Simulation summary

Calculations on YMg2In3 [No. 65] (partner: Al(111)) with a learned potential, on a structure that it relaxed and DFT didn't yield a Wad on Al(111) (MLIP energies and geometry, not DFT-relaxed) of 1.63 J/m^2, a ratio of work of adhesion to work of cohesion for the interface with Al(111) (relaxed and evaluated with a machine-learning interatomic potential, without DFT relaxation) of 0.76 and a MLIP interfacial energy with Al(111) (MLIP-relaxed geometry, no DFT relaxation) of 0.36 J/m^2.